compound & symmetry & case & theory & remark & result \\
\hline
U2KSe6 & Immm & - & LDA & doubtful: the k-mesh, or the interpolation on it, may be too coarse & magnetic moment 0.39 μB/atom \\
VNb2TaO10 & Cm & pressurized to 6 GPa & PBEsol & - & volume 12.2 Å³/atom \\
Sr2Ca2SiGe & P-4m2 & pressurized to 3 GPa & HSE06 & - & theoretical band gap 0.76 eV \\
Cu5Pt3 & I-4m2 & - & r²SCAN & - & density 14.35 g/cm³; mean distance to the nearest neighbour 2.602 Å; lattice constant a 3.722 Å; lattice constant c 15.09 Å; mean distance from the Cu site to its 12 nearest neighbours 2.638 Å \\